amorphous ternary oxide containing indium and zinc in a mole ratio of 1 to 3, Zn atom (bonded to 4 O; 3.66 Å from the defect) at interstitial H (charge -1; as a hydroxyl; nearest metals Zn at 2.3 Å, Zn at 2.5 Å, Zn at 2.7 Å, In at 2.7 Å and In at 2.7 Å) / DFT-r2SCAN (remark: not checked against measurements; a learned potential made the glass; it may ionize in a larger cell; metals trap two of the electrons, and in HSE06 such forms are almost never as stable as charge +1; without the cell's charged background, about 0.2 eV higher per unit of positive charge; with the core hole its sign may differ) / initial-state Zn 1s binding-energy shift (relative to its element's mean in the defect-free film): -0.34 eV / initial-state Zn 1s binding-energy shift (relative to the same atom without the defect): -0.04 eV
amorphous In-Zn oxide (In:Zn = 1:2), Zn atom (bonded to 4 O; 2.75 Å from the defect) at interstitial H (charge -1; as a hydroxyl; nearest metals Zn at 2.4 Å, Zn at 2.4 Å, In at 2.6 Å, In at 2.7 Å and Zn at 2.7 Å) / DFT-r2SCAN (remark: not checked against measurements; a learned potential made the glass; it may ionize in a larger cell; metals trap two of the electrons, and in HSE06 such forms are almost never as stable as charge +1; includes a lasting rearrangement of the glass; without the cell's charged background, about 0.2 eV higher per unit of positive charge; with the core hole its sign may differ) / initial-state Zn 1s binding-energy shift (relative to its element's mean in the defect-free film): -0.04 eV / initial-state Zn 1s binding-energy shift (relative to the same atom without the defect): 0.23 eV
amorphous ternary oxide containing indium and zinc in a mole ratio of 2 to 1, Zn atom (bonded to 4 O; 2.64 Å from the defect) at an O vacancy holding two H (charge 0; as two H on metals; the missing O was bonded to 1 In and 2 Zn; nearest metals Zn at 2.0 Å, In at 2.1 Å, Zn at 2.3 Å, In at 3.4 Å and In at 3.4 Å) / DFT-r2SCAN (remark: not checked against measurements; a learned potential made the glass; with the core hole its sign may differ) / initial-state Zn 1s binding-energy shift (relative to its element's mean in the defect-free film): 0.00 eV / initial-state Zn 1s binding-energy shift (relative to the same atom without the defect): -0.30 eV
amorphous ternary oxide containing gallium and zinc in a mole ratio of 1 to 2, Zn atom (bonded to 3 O and 1 H; to 4 O without the defect; 1.70 Å from the defect) at interstitial H (charge -1; as H on metal; nearest metals Zn at 1.7 Å, Zn at 1.7 Å, Zn at 2.6 Å, Ga at 2.7 Å and Zn at 2.7 Å) / DFT-r2SCAN (remark: not checked against measurements; a learned potential made the glass; usually not the lowest form at this charge; without the cell's charged background, about 0.2 eV higher per unit of positive charge; with the core hole its sign may differ) / initial-state Zn 1s binding-energy shift (relative to its element's mean in the defect-free film): 0.36 eV / initial-state Zn 1s binding-energy shift (relative to the same atom without the defect): 0.34 eV
amorphous In-Ga-Zn oxide (In:Ga:Zn = 2:1:3), Zn atom (bonded to 5 O; 3.65 Å from the defect) at interstitial H (charge -1; as H on metal; nearest metals Zn at 1.7 Å, Zn at 1.9 Å, Zn at 2.5 Å, Zn at 2.8 Å and Zn at 3.1 Å) / DFT-r2SCAN (remark: not checked against measurements; a learned potential made the glass; usually not the lowest form at this charge; includes a lasting rearrangement of the glass; without the cell's charged background, about 0.2 eV higher per unit of positive charge; with the core hole its sign may differ) / initial-state Zn 1s binding-energy shift (relative to its element's mean in the defect-free film): 0.27 eV / initial-state Zn 1s binding-energy shift (relative to the same atom without the defect): -0.14 eV
amorphous In-Ga-Zn oxide (In:Ga:Zn = 5:1:6), Zn atom (neighbours O at 1.90, 1.95, 1.99 and 2.09 Å; nearest metal Zn at 2.89 Å; 2.65 Å from the defect) at interstitial H (charge +1; as a hydroxyl; nearest metals Zn at 2.5 Å, Zn at 2.5 Å, Zn at 2.5 Å, Zn at 2.6 Å and Zn at 2.8 Å) / DFT-r2SCAN (remark: not checked against measurements; a learned potential made the glass; includes a lasting rearrangement of the glass; without the cell's charged background, about 0.2 eV higher per unit of positive charge; with the core hole its sign may differ) / initial-state Zn 1s binding-energy shift (relative to its element's mean in the defect-free film): 0.15 eV / initial-state Zn 1s binding-energy shift (relative to the same atom without the defect): 0.32 eV
amorphous Ga-Zn oxide (Ga:Zn = 1:5), Zn atom (with a share of the trapped electrons; neighbours O at 2.05, 2.06 and 2.14 Å; nearest metal Zn at 2.42 Å; 3.67 Å from the defect) at interstitial H (charge -1; as a hydroxyl; nearest metals Zn at 2.3 Å, Zn at 2.3 Å, Zn at 2.4 Å, Zn at 2.6 Å and Zn at 2.9 Å) / DFT-r2SCAN (remark: not checked against measurements; a learned potential made the glass; it may ionize in a larger cell; metals trap two of the electrons, and in HSE06 such forms are almost never as stable as charge +1; includes a lasting rearrangement of the glass; without the cell's charged background, about 0.2 eV higher per unit of positive charge; with the core hole its sign may differ) / initial-state Zn 1s binding-energy shift (relative to its element's mean in the defect-free film): 0.54 eV / initial-state Zn 1s binding-energy shift (relative to the same atom without the defect): 0.24 eV
amorphous ternary oxide containing indium and zinc in a mole ratio of 1 to 5, Zn atom (bonded to 4 O; 2.40 Å from the defect) at interstitial H (charge -1; as a hydroxyl; nearest metals Zn at 2.4 Å, Zn at 2.4 Å, Zn at 2.5 Å, Zn at 2.6 Å and Zn at 2.6 Å) / DFT-r2SCAN (remark: not checked against measurements; a learned potential made the glass; it may ionize in a larger cell; metals trap two of the electrons, and in HSE06 such forms are almost never as stable as charge +1; includes a lasting rearrangement of the glass; without the cell's charged background, about 0.2 eV higher per unit of positive charge; with the core hole its sign may differ) / initial-state Zn 1s binding-energy shift (relative to its element's mean in the defect-free film): -0.12 eV / initial-state Zn 1s binding-energy shift (relative to the same atom without the defect): 0.04 eV